DFT results

When thallium zirconium chloride (Tl2ZrCl6) (P21/c, No. 14) is calculated with r2SCAN+rVV10, the highest vibration at Γ, without the longitudinal shift is 333 cm⁻¹, the scattering efficiency of the strongest Raman line between 120 and 400 cm⁻¹ is 229.3 10⁻⁹ per cm and steradian, the scattering efficiency of all the Raman lines between 120 and 400 cm⁻¹, longitudinal ones aside is 882.5 10⁻⁹ per cm and steradian and the share of the strongest Raman line between 120 and 400 cm⁻¹ in the spectrum's area is 25 %.